A (110)-oriented surface of Hf-Cr-Ru-Al compound HfCrRuAl in F4̄3m (19.8-Å-thick slab) was studied in GGA-PBEsol, where its net magnetic moment μ equals 0.76 μB per atom.
Within HSE, a (100)-oriented surface of iron cobalt germanide (FeCo₄Ge) in C2/m (14.9-Å-thick slab) is found to have a net magnetic moment μ of 1.74 μB per atom.
A (112̄0)-oriented surface of Co-Cu-Al compound CoCu₆Al in R3̄m (10.1-Å-thick slab) was studied in r²SCAN, where its net magnetic moment μ equals 0.22 μB per atom.
Within HSEsol, the (010) surface of CrZrTaC3 in Imm2 (8.9 Å film) is found to have a net magnetic moment μ of 0.44 μB per atom.
Within GGA-PBEsol, CoAs₂O₆(112̄0) surface in P3̄1m (9.6-Å-thick slab) (remark: not the ground state) is found to have a net magnetic moment μ of 0.33 μB per atom.
Within HSE, MgMnZn6 in Amm2 is found to have a net magnetic moment μ of 0.45 μB per atom.
Within r²SCAN, BaYbLuNiO₅ in Imm2 (remark: 4f moments left out) is found to have a net magnetic moment μ of 0.22 μB per atom.
Within GGA-PBEsol, Ti3CoPd2 in P4/mmm is found to have a net magnetic moment μ of 0.08 μB per atom.